molybdenum silicide MoSi₂ (space group I4/mmm), brittle cleavage along a (001) sheet of S solutes occupying Si lattice sites, C11b, S areal density 2.44 atoms/nm², i.e. 1 per 4 primitive cells of the cleavage plane, no net charge, cleavage between layers separated by 1.33 Å, symmetric Si termination; RPBE on rescaled r2SCAN geometries (remark: not checked against measurements); change in the rigid work of separation per S atom (from the pure crystal's): -2.31 eV; peak traction (in rigid separation, estimated at r2SCAN's peak opening): 27.4 GPa; relative change in the peak traction (from the pure crystal's, estimated at r2SCAN's peak opening): -15.0 %